We ran HSE06 hybrid DFT on titanium on the silicon site (TiSi) in 4H-silicon carbide (lowest-energy configuration for each charge state) (remark: not checked against measurements) and found that its lowest principal value of the elastic dipole (positive if it expands the crystal) (charge 0) is 4.9 eV, its middle principal value of the elastic dipole (positive if it expands the crystal) (charge 0) is 8.8 eV and its highest principal value of the elastic dipole (positive if it expands the crystal) (charge 0) is 8.8 eV.

We ran HSE06 hybrid DFT on a missing aluminum atom (VAl) in wurtzite aluminum nitride [P63mc] (lowest-energy configuration for each charge state) (remark: not checked against measurements) and found that its lowest principal value of the elastic dipole (positive if it expands the crystal) (charge -2, Fermi level at the valence band top) is -5.6 eV, its middle principal value of the elastic dipole (positive if it expands the crystal) (charge -2, Fermi level at the valence band top) is 14.1 eV and its highest principal value of the elastic dipole (positive if it expands the crystal) (charge -2, Fermi level at the valence band top) is 16.9 eV.

We ran r2SCAN meta-GGA on carbon in an interstitial position (C(i)) in diamond cubic silicon [Fd-3m] (lowest-energy configuration for each charge state) and found that its lowest principal value of the elastic dipole (positive if it expands the crystal) (charge 0) is -5.0 eV, its middle principal value of the elastic dipole (positive if it expands the crystal) (charge 0) is 4.2 eV and its highest principal value of the elastic dipole (positive if it expands the crystal) (charge 0) is 15.1 eV.

We ran DFT (PBEsol) on interstitial S in InGaZnO4 [P2/m] (with its cations ordered, in the lowest form on its migration path) (remark: a rival form or path lies close; not checked against measurements) and found that its lowest principal value of the elastic dipole (positive if it expands the crystal) (charge 0) is 16.9 eV, its middle principal value of the elastic dipole (positive if it expands the crystal) (charge 0) is 18.2 eV and its highest principal value of the elastic dipole (positive if it expands the crystal) (charge 0) is 31.7 eV.